Calculated properties

According to r2SCAN meta-GGA, D022-ordered Ni3Cr has a real dielectric function ε1(633 nm) of -5.0 and an imaginary relative permittivity (2nk) at 633 nm of 36. At the r2SCAN meta-GGA level, AuPt4La2Sb3 (No. 115) shows a real dielectric function ε1(633 nm) of 2.7 and an imaginary relative permittivity (2nk) at 633 nm of 18. According to r2SCAN meta-GGA, CuPt5Y4 (No. 12) has a real dielectric function ε1(633 nm) of 0.53 and an imaginary relative permittivity (2nk) at 633 nm of 15. At the r2SCAN meta-GGA level, Sc5Y3S8 (No. 166) shows a real dielectric function ε1(633 nm) of -6.3 and an imaginary relative permittivity (2nk) at 633 nm of 1.9. At the r2SCAN meta-GGA level, Hf2Pd3In (Cmmm) shows a real dielectric function ε1(633 nm) of -3.5 and an imaginary relative permittivity (2nk) at 633 nm of 12. At the r2SCAN meta-GGA level, Zr5TiPd4 (P4/mmm) shows a real dielectric function ε1(633 nm) of -9.2 and an imaginary relative permittivity (2nk) at 633 nm of 14. According to r2SCAN meta-GGA, TiMoAl6 (P4/mmm) has a real dielectric function ε1(633 nm) of 8.1 and an imaginary relative permittivity (2nk) at 633 nm of 21. According to r2SCAN meta-GGA, AlInScY (No. 99) has a real dielectric function ε1(633 nm) of -0.96 and an imaginary relative permittivity (2nk) at 633 nm of 25. At the r2SCAN meta-GGA level, AlRh2Y2 (No. 71) shows a real dielectric function ε1(633 nm) of 1.5 and an imaginary relative permittivity (2nk) at 633 nm of 15. At the r2SCAN meta-GGA level, YSc3S4 (Cmmm) shows a real dielectric function ε1(633 nm) of -6.1 and an imaginary relative permittivity (2nk) at 633 nm of 1.9. At the r2SCAN meta-GGA level, ZrNb4S8 (P63/mmc) shows a real dielectric function ε1(633 nm) of 11 and an imaginary relative permittivity (2nk) at 633 nm of 8.8. According to r2SCAN meta-GGA, Al2Cu15Y2 (No. 166) has a real dielectric function ε1(633 nm) of -11 and an imaginary relative permittivity (2nk) at 633 nm of 11. According to r2SCAN meta-GGA, Ag3Pd2Ca2 (No. 12) has a real dielectric function ε1(633 nm) of -4.7 and an imaginary relative permittivity (2nk) at 633 nm of 9.6. According to r2SCAN meta-GGA, MgNi3Sn3 (R-3) has a real dielectric function ε1(633 nm) of 3.9 and an imaginary relative permittivity (2nk) at 633 nm of 25. At the r2SCAN meta-GGA level, Ru2Ni (No. 63) shows a real dielectric function ε1(633 nm) of -17 and an imaginary relative permittivity (2nk) at 633 nm of 54. According to r2SCAN meta-GGA, Ga2Pt4ZrSc (No. 187) has a real dielectric function ε1(633 nm) of 3.8 and an imaginary relative permittivity (2nk) at 633 nm of 13.